We ran r2SCAN+rVV10 on orthorhombic C4H8AgNO2S in P212121 and found that its exfoliation energy normalised by in-plane area is 21.5 meV Å⁻², its E_exf is 35 meV per atom, its electrostatic potential step across the monolayer is 0.33 eV, its geometric thickness of one layer (without vdW radii) is 5.11 Å and its interlayer distance in the bulk crystal is 5.69 Å.

We ran r2SCAN+rVV10 on monoclinic KSnBr2F in P21/m and found that its exfoliation energy normalised by in-plane area is 15.8 meV Å⁻², its E_exf is 52 meV per atom and its depth of the monolayer valence band maximum below the vacuum level is 6.14 eV.

We ran r2SCAN+rVV10 on monoclinic Sn2OF2 in C2/m and found that its exfoliation energy normalised by in-plane area is 22.9 meV Å⁻², its E_exf is 72 meV per atom and its rigid-layer exfoliation energy is 32.4 meV Å⁻².

When rhombohedral SmHIBr in R3m is calculated with r2SCAN+rVV10 (remark: 4f levels left out), the exfoliation energy normalised by in-plane area is 14.1 meV Å⁻², the E_exf is 48 meV per atom, the electrostatic potential step across the monolayer is 0.18 eV and the geometric thickness of one layer (without vdW radii) is 4.07 Å.

When monoclinic NiCrSe4 in C2/m is calculated with r2SCAN+rVV10, the exfoliation energy normalised by in-plane area is 25.0 meV Å⁻², the E_exf is 91 meV per atom, the rigid-layer exfoliation energy is 33.2 meV Å⁻², the exfoliation energy relative to a lower-energy bulk stacking is 26.7 meV Å⁻² and the density of states D(E_F) of the free-standing layer is 0.28 per eV per atom.

When monoclinic BaTe2 (barium ditelluride) in C2/m is calculated with r2SCAN+rVV10, the exfoliation energy normalised by in-plane area is 20.7 meV Å⁻², the E_exf is 150 meV per atom and the exfoliation energy relative to a lower-energy bulk stacking is 22.4 meV Å⁻².

We ran r2SCAN+rVV10 on rhombohedral Ti3NbS8 in R-3m and found that its exfoliation energy normalised by in-plane area is 20.1 meV Å⁻², its E_exf is 67 meV per atom, its exfoliation energy relative to a lower-energy bulk stacking is 22.8 meV Å⁻², its density of states D(E_F) of the free-standing layer is 0.46 per eV per atom and its work function of the layer is 5.71 eV.

When Hf2TiTe6 in C2/m is calculated with r2SCAN+rVV10, the exfoliation energy normalised by in-plane area is 18.2 meV Å⁻², the E_exf is 80 meV per atom, the exfoliation energy relative to a lower-energy bulk stacking is 20.9 meV Å⁻², the density of states D(E_F) of the free-standing layer is 0.29 per eV per atom and the monolayer band overlap is 0.31 eV.

We ran r2SCAN+rVV10 on InSbS in Cm and found that its exfoliation energy normalised by in-plane area is 38.9 meV Å⁻², its E_exf is 167 meV per atom, its electrostatic potential step across the monolayer is 2.02 eV and its geometric thickness of one layer (without vdW radii) is 5.48 Å.

When trigonal CdMn2Br6 in P-31m is calculated with r2SCAN+U+rVV10, the exfoliation energy normalised by in-plane area is 12.5 meV Å⁻², the E_exf is 55 meV per atom, the depth of the monolayer valence band maximum below the vacuum level is 7.00 eV and the depth of the monolayer conduction band minimum below the vacuum level is 3.40 eV.

We ran r2SCAN+rVV10 on SrBiSe2F in P4/nmm and found that its exfoliation energy normalised by in-plane area is 34.3 meV Å⁻², its E_exf is 59 meV per atom, its depth of the monolayer valence band maximum below the vacuum level is 5.34 eV and its depth of the monolayer conduction band minimum below the vacuum level is 4.42 eV.

When orthorhombic Sr3ZnGa in Cmcm is calculated with r2SCAN+rVV10, the exfoliation energy normalised by in-plane area is 49.5 meV Å⁻², the E_exf is 151 meV per atom, the density of states D(E_F) of the free-standing layer is 0.64 per eV per atom, the work function of the layer is 2.83 eV and the net magnetic moment of the monolayer is 0.49 μB per formula unit.